Formula & Space group & Case & Functional & Remark & Result \\
\hline
gas-phase DEA reaction BeH$_2$ + e⁻ → BeH + H⁻ & - & - & ωB97M-V//ωB97X-D3(BJ) & not checked against measurements & thermochemical threshold energy at 0 K 3.35 eV \\
BaPd$_4$B & Pnma & r2SCAN structure, axes b < a < c & r2SCAN with spin–orbit coupling + Boltzmann transport with a constant relaxation time & the same calculation in r2SCAN missed its lab check on Hall coefficients for a constant mean free path; the mean Hall coefficient's sign depends on the scattering that is assumed; so anisotropic that a polycrystal's value can lie far from the mean & ordinary weak-field Hall coefficient at 295 K (negative if electron-like) (field along a) 11.8 ×10⁻¹⁰ m³/C; ordinary weak-field Hall coefficient at 295 K (negative if electron-like) (field along b) -5.34 ×10⁻¹⁰ m³/C; ordinary weak-field Hall coefficient at 295 K (negative if electron-like) (field along c) -8.49 ×10⁻¹⁰ m³/C; ordinary weak-field Hall coefficient at 295 K (negative if electron-like) (averaged over directions) -0.690 ×10⁻¹⁰ m³/C \\
TiN(001)/amorphous Al$_2$O$_3$/TiN(001) & - & Al atom (bonded to 5 O at 1.76 to 2.13 Å; 4.0 Å into the amorphous Al2O3 from the electrode's outer plane) in a stack & LAK ΔSCF on r2SCAN geometries & atoms' shifts narrowly missed their lab check; one small model of the interface; the stack has a lower, rebuilt form; the oxide's binding energies are probably too high & core-level Al 2p binding energy (from the Fermi level, calibrated to one measured line) 76.16 eV \\
free pair of neutral beryllium and technetium atoms & - & lowest electronic state found, relative to the separate atoms & scalar-relativistic MP2 & not checked against measurements; less sure, as one determinant describes the pair poorly & interaction energy (2 Å apart) -0.215 eV \\
body-centered cubic tungsten & - & substitutional Si & DFT-PBEsol & this method missed its lab check & change in formation energy at a hydrostatic volume change of -1.5% -100 meV; change in formation energy at a hydrostatic volume change of +1.5% 90 meV; change in formation energy at -2% biaxial strain in the (110) plane -203 meV; change in formation energy at +2% biaxial strain in the (110) plane 97 meV; change in formation energy at -1% strain under uniaxial stress along [100] -39 meV; change in formation energy at +1% strain under uniaxial stress along [100] 18 meV \\
Mg on In's site with added H near the interface of amorphous Al2O3 on amorphous In3GaZn2O8 & - & 2.4 Å into the amorphous In3GaZn2O8 from interface 1 & DFT-HSE06 & one site in one model; not checked against measurements & binding energy (positive if bound) relative to interstitial H 5.3 Å into the amorphous In3GaZn2O8 (Fermi level at the CBM of amorphous In3GaZn2O8) 0.35 eV \\
freestanding (011)-oriented ZrO$_2$ thin film 8 cation layers thick, cut from the ferroelectric orthorhombic Pca2_1 phase & - & polar axis c, with 1 × (O²⁻ added on the positive face and O²⁻ taken off on the negative face) per 38 Å² cell & LDA on r2SCAN+rVV10 geometries & not checked against measurements & energy of the crystal that it was cut from relative to the bulk monoclinic (P21/c) phase 40.1 meV per cation \\
the gas-phase reaction RhCp(chd) → RhCp + chd & - & chd: 1,3-cyclohexadiene & a collision-limit estimate on ωB97M(2)//PBE0-D3(BJ) & not checked against measurements & log10 of an upper bound on the high-pressure rate constant in s⁻¹ (200 °C) -21.0; log10 of an upper bound on the high-pressure rate constant in s⁻¹ (300 °C) -13.8; log10 of an upper bound on the high-pressure rate constant in s⁻¹ (400 °C) -8.8 \\
Ru(Me-amd)2(CO)$_2$/HCOOH thermal ALD process for Ru on Ru(10-15) & - & doses: 10 Pa for 2 s then 100 Pa for 10 s, with 5 s purges, Me-amd: N,N'-dimethylacetamidinate & a mean-field microkinetic model on RPBE//rev-vdW-DF2 (worse than guessing on published processes) & this model missed its lab check; every site acts as a step edge in the model; the precursor already loosens a ligand as it lands; the model has no sink for the precursor's carbon, so any that stays limits growth; the window has gaps & lowest temperature of the ALD window (scanned from 50 to 400 °C) 100 °C \\
amorphous Al$_2$O$_3$ with 7.2 OH per nm², carrying the product of O-H* + MoOCl$_4$ → O-MoOCl$_3$* + HCl & - & reaction MoOCl3* + H2 → MoHCl3(OH)*, 1.11 nm² cell, gas at 10 Pa & transition-state theory on ωB97M-V//r2SCAN+rVV10 & not checked against measurements; one patch of a glass that a learned potential made; the product can fall back, so it assumes a further step that takes 1 s; the slab has a lower form; with estimated vibrations & log10 of the net rate per site in s⁻¹, ignoring competing reactions (150 °C) -20.7; log10 of the net rate per site in s⁻¹, ignoring competing reactions (250 °C) -16.3; log10 of the net rate per site in s⁻¹, ignoring competing reactions (350 °C) -14.2; log10 of the net rate per site in s⁻¹, ignoring competing reactions (450 °C) -13.8 \\
aqueous cleavage of the Si-Si bond of SiH(OSiH3)(SiH3)-SiH3 (a cluster model of silicon's native oxide) by water & - & 3 further explicit waters, in pure water, associative path & ωB97M-V/C-PCM//B3LYP-D4 & this method missed its lab check & Gibbs energy of the reactant complex relative to the separated reactants (25 °C) 30.0 kJ/mol; Gibbs energy of the first transition state relative to the separated reactants (Si-O forms, 25 °C) 90.1 kJ/mol; Gibbs energy of the first intermediate relative to the separated reactants (adduct, 25 °C) 86.8 kJ/mol; Gibbs energy of the second intermediate relative to the separated reactants (adduct, 25 °C) 100.6 kJ/mol; Gibbs energy of the third transition state relative to the separated reactants (Si-Si breaks and 2 H transfers, 25 °C) 118.2 kJ/mol; Gibbs energy of the product complex relative to the separated reactants (25 °C) -77.7 kJ/mol \\
free-standing 2H-WSe$_2$ monolayer with In at the W site & - & - & rev-vdW-DF2 & a lower bound, as the guest's own compounds aren't counted; not checked against measurements & formation energy when neutral (W-rich, with In from solid In) 4.11 eV; formation energy when neutral (Se-rich, with In from solid In) 2.63 eV \\
a-TiO$_2$ with an OH site density of 4.1 sites/nm² & - & reaction MoCl5 → MoCl4* + Cl* at a full inhibitor layer of aniline (bound by aniline + OH* → C6H6N* + H2O; 2.7 per nm²), 1.46 nm² cell, gas at 10 Pa & transition-state theory on r2SCAN+rVV10 & not checked against measurements; its electronic state is in doubt; one patch of a glass that a learned potential made; the product can fall back, so it assumes a further step that takes 1 s; with estimated vibrations & log10 of the net rate per site in s⁻¹, ignoring competing reactions (250 °C) 3.8; log10 of the net rate per site in s⁻¹, ignoring competing reactions (400 °C) 0.4; log10 of the net rate per site in s⁻¹, ignoring competing reactions (550 °C) -2.2 \\
tetragonal (P42/nmc) Hf0.5Zr0.5O2 with Ce on 9.38% of the cation sites & - & stress-free, one quasi-random Zr15Hf14Ce3O64 cell & r2SCAN+rVV10 & - & effective coordination number of Ce 7.7; mean bond length of Ce 2.301 Å; effective coordination number of Hf 6.5; mean bond length of Hf 2.139 Å; effective coordination number of Zr 6.8; mean bond length of Zr 2.162 Å \\
loss of one Cl atom from adsorbed WOCl$_4$ to the surface, forming WOCl$_3$* and Cl*, on Si-terminated WSi$_2$(112) in the tetragonal phase & - & - & harmonic transition-state theory on r2SCAN+rVV10//rev-vdW-DF2 & the same calculation in rev-vdW-DF2 missed its lab check on barriers; the surface itself rearranges; the barrier may be too low, as DFT didn't follow the whole path; the saddle is mainly another motion than the bond's breaking & log10 of the backward rate constant in s⁻¹ (300 °C, per site at unit coverages) -1.7 \\
CHC(ads) → CH(ads) + C(ads) on mixed-terminated (Co/Si) CoSi(100) & - & - & harmonic transition-state theory on optB88-vdW//rev-vdW-DF2 & the same calculation in rev-vdW-DF2 missed its lab check on barriers & log10 of the forward rate constant in s⁻¹ (200 °C) -3.5; log10 of the forward rate constant in s⁻¹ (300 °C) -0.7; log10 of the forward rate constant in s⁻¹ (400 °C) 1.3 \\